1. Na2HfSnTe4 [P2/m]: r2SCAN+rVV10 minimum Hf–Te interatomic distance 2.88 angstrom, minimum Sn–Te interatomic distance 3.09 angstrom, minimum Na–Te interatomic distance 3.14 angstrom
2. Ti2Co2IrPtZn2 [P-4m2]: r²SCAN minimum Ti–Co interatomic distance 2.58 angstrom, minimum Ti–Ir interatomic distance 2.58 angstrom, minimum Co–Zn interatomic distance 2.60 angstrom, minimum Pt–Zn interatomic distance 2.60 angstrom
3. BaLuCuS3 [Cmcm]: r²SCAN minimum Cu–S interatomic distance 2.32 angstrom, minimum Lu–S interatomic distance 2.66 angstrom, minimum Ba–S interatomic distance 3.13 angstrom
4. CsPb(BF4)3 [Cm]: r²SCAN minimum B–F interatomic distance 1.37 angstrom, minimum Pb–F interatomic distance 2.45 angstrom, minimum Cs–F interatomic distance 2.95 angstrom